compound & space group & system & functional & remark & result \\
\hline
free-standing h-BN monolayer with one B vacancy, the 3 atoms bordering it swapped for O, plus one Sr adatom & - & - & RPBE on r2SCAN+rVV10 geometries & not checked against measurements & permeation barrier across the sheet, referenced to the landing site 3.59 eV \\
cubic diamond (C) & - & substitutional Mg adjacent to substitutional As, energetically preferred configuration in each charge state & DD-r2SCAN & - & P$_{min}$ (q = -1, E$_{F}$ at VBM), lowest principal value of the elastic dipole tensor P$_{ij}$ (P > 0 for expansion) 36.6 eV; second-largest principal value of the elastic dipole tensor P$_{ij}$ at q = -1 with the Fermi level at the valence band edge (positive sign for expansion) 69.0 eV; highest principal component of the elastic dipole tensor, P$_{max}$ (charge state -1, Fermi level at the valence band maximum, positive for expansion of the host) 69.0 eV \\
β-Ga$_{2}$O$_{3}$ & C2/m & N interstitial, charge -1, on the O site with 3 Ga at 1.84 to 1.94 Å, atom: O with 1 N at 1.44 Å and 2 Ga at 1.98 Å, part of the defect & PBEsol ΔSCF on r2SCAN geometries & such values missed their lab check & O 1s core-level shift with respect to the site-averaged pristine bulk value -0.23 eV \\
the aqueous cleavage of the Si-N bond of Si(OH)3-NHSiH3 (a cluster model of silicon nitride) by F⁻ & - & 3 further explicit waters, etchant at 1 mol/L, associative path & ωB97M-V/SMD//B3LYP-D4 & this method missed its lab check; ωB97M-V's Si-N barriers are far below those from measured etch rates & effective activation Gibbs energy at 25 °C (maximum rise above the lowest preceding minimum, reactants included) 64.8 kJ mol⁻¹; log10(k$_{Eyring}$/s⁻¹) per bond at 25 °C with 1 mol/L etchant 1.4; per-bond log_10(k$_{TST}$/L mol⁻¹ s⁻¹) at 25 °C in the dilute limit 1.4 \\